First-principles data

AlMe2Cl adsorbed on Si0.5Ge0.5(100)-(2×1), with one H on each dimer atom, adsorbed without dissociation, 0.82/nm² | r²SCAN+rVV10 (remark: one random arrangement of the alloy) | shortest bond from adsorbate Al to surface H: 1.90 Å | largest change in Al–Cl bond distance upon adsorption: 0.043 Å | largest change in Al–C bond distance upon adsorption: 0.013 Å
AlCl3 adsorbed on Ge(110), with one H on each top Ge atom, coverage 0.74 per nm², intact | r²SCAN+rVV10 | shortest bond from adsorbate Al to surface H: 1.83 Å | largest change in Al–Cl bond distance upon adsorption: 0.033 Å